Calculated properties

## a rearranged form of bare β-Si3N4(0001), after replacing 2 N by 3 O at 5.3 places per nm², 1.50 nm² cell
HSE06//r2SCAN+rVV10 results
remark: a rebuilt layer, which a real surface needn't reach; the slab may be too thin
shift of the vacuum level from the unmodified surface (against the potential deep in the slab): 0.36 eV

## slab of AlN(0001) passivated with NH2 on ¾ of its uppermost Al atoms and NH3 on the remaining ¼, after one-for-one replacement of NH2 by Br to a coverage of 9.0 Br/nm², 1.00 nm² cell
HSE06//r2SCAN+rVV10 results
remark: a rebuilt layer, which a real surface needn't reach; the polar slab has an unscreened field
shift of the vacuum level from the unmodified surface (against the potential deep in the slab): 3.23 eV

## rutile SnO2 with 7.0 substitutions per nm² (2 F for one O) on its originally clean (110) facet, 1.29 nm² cell
r2SCAN+rVV10 results
remark: a rebuilt layer, which a real surface needn't reach; sensitive to the slab's thickness
shift of the vacuum level from the unmodified surface (against the potential deep in the slab): 2.05 eV

## initially clean Si(100)-p(2×2) with buckled dimers after adsorption of 13.5 S atoms per nm², 1.18 nm² cell
rev-vdW-DF2//r2SCAN+rVV10 results
remark: a rebuilt layer, which a real surface needn't reach; r2SCAN+rVV10 missed its lab check on level shifts
shift of the vacuum level from the unmodified surface (against the potential deep in the slab): 0.32 eV

## hydroxylated (0001) face of hexagonal-phase La2O3 in a rearranged configuration with OH, after adsorbing 6.7 molecules of HCl per square nanometer, 1.20 nm² cell
RPBE//r2SCAN+rVV10 results
remark: a rebuilt layer, which a real surface needn't reach
shift of the vacuum level from the unmodified surface (against the potential deep in the slab): 2.02 eV

## monolayer-H-terminated 4H-SiC(0001), one H per surface Si atom, after adsorbing 4.1 HF per nm², 0.98 nm² cell
HSE06//r2SCAN+rVV10 results
remark: a rebuilt layer, which a real surface needn't reach; on the hexagonally stacked one of this polytype's two terraces; r2SCAN+rVV10 missed its lab check on level shifts
shift of the vacuum level from the unmodified surface (against the potential deep in the slab): 0.68 eV

## Br-covered GaAs(110) at a coverage of 4.4 Br atoms/nm², starting from the clean surface, 1.35 nm² cell
HSE06//r2SCAN+rVV10 results
remark: a rebuilt layer, which a real surface needn't reach; r2SCAN+rVV10 missed its lab check on level shifts
shift of the vacuum level from the unmodified surface (against the potential deep in the slab): 0.82 eV

## HCl/m-WO3(001) at a coverage of 2.8 HCl per nm², starting from the clean surface, 1.08 nm² cell
RPBE//r2SCAN+rVV10 results
shift of the vacuum level from the unmodified surface (against the potential deep in the slab): 0.16 eV

## tetragonal SrTiO3(001) surface with TiO2 termination, bare to begin with, plus 5.0 adsorbed HF per nm², 1.21 nm² cell
rev-vdW-DF2//r2SCAN+rVV10 results
remark: a rebuilt layer, which a real surface needn't reach
shift of the vacuum level from the unmodified surface (against the potential deep in the slab): 0.31 eV

## F-exchanged Ge(100)-(2×1):H (one H per dimer atom) with 0.8 H per nm² converted to F, 1.28 nm² cell
RPBE//r2SCAN+rVV10 results
remark: r2SCAN+rVV10 missed its lab check on level shifts
shift of the vacuum level from the unmodified surface (against the potential deep in the slab): 0.28 eV

## fluorinated anatase TiO2(001), with 4.7 terminal F per nm², after adsorbing 0.8 HF per nm², 1.28 nm² cell
HSE06//r2SCAN+rVV10 results
remark: a rebuilt layer, which a real surface needn't reach
shift of the vacuum level from the unmodified surface (against the potential deep in the slab): -0.20 eV

## initially bare diamond(100), with symmetric dimers (2×1), after adsorbing 7.9 HCl per nm², 1.01 nm² cell
rev-vdW-DF2//r2SCAN+rVV10 results
remark: r2SCAN+rVV10 missed its lab check on level shifts; r2SCAN+rVV10's magnetism here may be an artefact
shift of the vacuum level from the unmodified surface (against the potential deep in the slab): -0.56 eV

## fluorinated rutile GeO2(110) surface (5.6 terminal and 5.6 bridging F per nm²) after adsorption of 7.5 HF per nm², 1.07 nm² cell
r2SCAN+rVV10 results
remark: a rebuilt layer, which a real surface needn't reach; sensitive to the slab's thickness
shift of the vacuum level from the unmodified surface (against the potential deep in the slab): -0.54 eV

## initially bare GaN(10-10), after replacing 1.0 N per nm² by 3 F each, 0.99 nm² cell
HSE06//r2SCAN+rVV10 results
shift of the vacuum level from the unmodified surface (against the potential deep in the slab): 1.36 eV

## hydroxylated α-Al2O3(1-102), with 4.1 terminal OH and 4.1 bridging OH per nm², after replacing 5.8 OH per nm² by Br, 1.22 nm² cell
rev-vdW-DF2//r2SCAN+rVV10 results
remark: a rebuilt layer, which a real surface needn't reach; the starting surface has a lower form
shift of the vacuum level from the unmodified surface (against the potential deep in the slab): 2.06 eV

## initially bare α-MoO3(010), after replacing 1.5 O per nm² by S, 1.29 nm² cell
HSE06//r2SCAN+rVV10 results
remark: the slab may be too thin
shift of the vacuum level from the unmodified surface (against the potential deep in the slab): -0.40 eV